{"formula": "SrSbS2I", "sg": "P21/m", "case": "(010) surface, 10.5 Å slab", "xc": "DFT (r2SCAN)", "electron affinity [eV]": 3.3}
{"formula": "Sn2InY2", "sg": "P4/mbm", "case": "neutral Y_In, supercell size: 30 atoms", "xc": "hybrid DFT (HSE06)", "density of states within about 0.4 eV of the Fermi level [states/eV per atom]": 0.489}
{"formula": "PtSnZrS6", "sg": "P3m1", "case": "In_Zr, site fraction 1/4", "xc": "r2SCAN+D3(BJ)-ATM", "substitution energy [eV]": 4.8}
{"formula": "GaCoGe", "sg": "F-43m", "xc": "PET-OMat-S (machine-learned potential)", "lowest optical phonon at the zone centre (negative if imaginary) [cm⁻¹]": 174.5}
{"formula": "GaNi4Zr2Sb", "sg": "P-3m1", "xc": "HISS", "density of states within about 0.4 eV of the Fermi level [states/eV per atom]": 0.356}
{"formula": "CsRbAg6Se4", "sg": "Cm", "xc": "HSEsol", "calculated band gap [eV]": 0.8}
{"formula": "BaPdCuGa2", "sg": "P4/nmm", "xc": "DFT (r2SCAN)", "formation energy [eV per atom]": -0.5}
{"formula": "TaCo2Ni", "sg": "I-4m2", "xc": "EAM (force field)", "elastic constant C44 [GPa]": 99.81, "Poisson's ratio (Hill average)": 0.344, "longitudinal speed of sound in a polycrystal [km/s]": 5.118, "transverse speed of sound in a polycrystal [km/s]": 2.495, "elastic Debye temperature [K]": 362.6}